DFT results

Q: What does LAK give for TiVO4 (I-4m2) (+1.5% biaxial strain in the (001) plane)?
A: The density of states within about 0.2 eV of the Fermi level is 0.546 states/eV per atom, the spin polarisation near the Fermi level is 100 % and the largest spin moment on one atom is 1.054 μB.

Task: estimate the r²SCAN result for Ag3Cu4 intermetallic (I4/mmm) (-3% biaxial (001) strain at constant perpendicular cell length).
Answer: mean distance to the nearest neighbour 2.540 Å, shortest distance from Ag to its first shell of neighbours 2.639 Å and longest distance from Ag to its first shell of neighbours 3.158 Å